We ran HSE06 on the Bi_Si–Te_Si center in Si-I (charge 0, spin 1/2, about C3v symmetry, nucleus: Si with 3 Si at 2.33 to 2.34 Å and 1 Te at 2.58 Å, with the most spin, mean of 3 alike) (remark: probably depends on the cell's size; the isotropic part lacks core polarization) and found that its weakest principal silicon-29 hyperfine coupling is -1.32 MHz, its ²⁹Si A-tensor principal component of second-largest magnitude is -1.41 MHz and its ²⁹Si HF tensor principal value Aii (largest in magnitude) is -30.6 MHz.
When the C_Si–O_C center in 4H-SiC [P63mc] (4H polytype, charge +1, spin 1/2, on the hexagonal site of C and the quasi-cubic site of Si, about Cs symmetry, nucleus: Si with 4 C at 1.87 to 1.93 Å, 3.04 Å from the atom with the most spin, mean of 2 alike) is calculated with HSE06 (remark: the isotropic part lacks core polarization), the weakest principal silicon-29 hyperfine coupling is -13.2 MHz, the ²⁹Si A-tensor principal component of second-largest magnitude is -13.9 MHz and the ²⁹Si HF tensor principal value Aii (largest in magnitude) is -20.0 MHz.
We ran HSE06 on the Hf_Si–Mg_Si center in alpha-quartz SiO2 (charge -1, spin 1/2, about C1 symmetry, nucleus: Si with 4 O at 1.61 to 1.62 Å, 3.14 Å from the atom with the most spin) (remark: HSE06, which gave the structure, may spread the hole too far; the isotropic part lacks core polarization) and found that its weakest principal silicon-29 hyperfine coupling is -0.54 MHz, its ²⁹Si A-tensor principal component of second-largest magnitude is 0.73 MHz and its ²⁹Si HF tensor principal value Aii (largest in magnitude) is 0.75 MHz.